Simulation summary

perovskite cell of 8 SrTiO3 units with co-substitution of 1 Sr by Ca and 1 Ti by Hf, single stress-free SQS cell, P1
functional: r2SCAN+rVV10
remark: not checked against measurements
mean hafnium–ligand distance: 2.049 Å
shortest Hf bond length: 2.030 Å
effective CN of Hf atoms: 6
maximum Hf displacement from the ideal position: 0.04 Å
maximum O displacement from the ideal position: 0.44 Å